* K6ZnS4 (P63mc), +1.5% uniaxial strain along [11-20]: DFT-PBE m$_e$* 0.35 m_0
* ZrGeSi$_2$O$_8$ (C2), -4.5% equibiaxial strain in (100): GLLB-SC m$_e$* 0.73 m_0
* GeCP$_2$H$_5$I$_3$ (Amm2): DFT (r2SCAN) m$_e$* 0.41 m_0
* La3Ti2N3O4 (I-4m2), -0.5% uniaxial strain along [001]: DFT-PBE m$_e$* 0.42 m_0